First-principles data

formula, symmetry, theory, remark, net magnetization [μ_B/atom]
3R-TaS2, R3m, rev-vdW-DF2, -, 0.00
ScTbSe₂, No. 164, r²SCAN, 4f moments left out, 0.00
CuGeO₃, No. 51, HSE06, the magnetic order is undecided, 0.00
α-NbO₂, No. 88, r²SCAN+rVV10, -, 0.00
Pt₃Mg₄H₅, No. 107, r²SCAN, -, 0.00
BeMgSi₂P₄, No. 82, r²SCAN, -, 0.00
Cs2AgIn3Te6, C2/c, r²SCAN+rVV10, -, 0.00
Cd₃Pt₂Na, No. 191, r²SCAN, -, 0.00
Al₂MnO₄, No. 91, r²SCAN+U, -, 0.00
Sn₂PdO₆, No. 136, r²SCAN, -, 0.00
PtRh3O7, P-1, r²SCAN, -, 0.00
V₆Ni₄Bi₂Ag₃NaO₂₄, No. 15, r²SCAN+U, the magnetic order is undecided, 0.00
Hf₈O₁₅, No. 1, r²SCAN, -, 0.00
Cu₄TeS₃, No. 121, r²SCAN+rVV10, -, 0.00
Ge₃SeS₂, No. 156, r²SCAN, -, 0.00
NbTa₂B₂, No. 127, r²SCAN, -, 0.00
Mn₄Sr₃BaO₁₂, No. 187, r²SCAN+U, -, 0.00
Cs₄Te₃O₉, No. 5, HSE06, -, 0.00
SbAs₃O₆, No. 4, r²SCAN, -, 0.00
Ti₆CsGe₄Si₂Te₆, No. 69, r²SCAN, -, 0.00
Sn₂MgSb₃, No. 71, r²SCAN, -, 0.00
HfPt₂O₆, No. 162, r²SCAN, -, 0.00
SnO₄, No. 141, r²SCAN+rVV10, -, 0.00
ZnSc7N8, Fm-3m, r²SCAN, the magnetic order is undecided, 0.05